PBEsol on HSE06 geometries predicts that B on Ga's site next to Cd on Ga's site in wurtzite GaN (space group P63mc) (charge 0, spin 1/2, about C1 symmetry, nucleus: Ga with 4 N at 1.94 to 2.00 Å, 3.28 Å from the atom with the most spin) has a ⁶⁹Ga nuclear quadrupole coupling eQV_zz/h of 6.46 MHz and a Voronoi spin population of the atom of -0.001 electrons.